Simulation summary

## Pd8InAl2 in P-1, neutral Al vacancy, 33-atom cell
DFT (PBEsol) results
remark: doubtful: the average over energy may be far from the value at the Fermi level itself, and can even change the other way
density of states within about 0.4 eV of the Fermi level: 0.492 states/eV per atom

## 4Hb-TaSe2, substitutional tin impurity at the selenium site (Sn_Se) (site 2 of 2), site fraction 1/24
DFT-LDA results
density of states within about 0.4 eV of the Fermi level: 0.550 states/eV per atom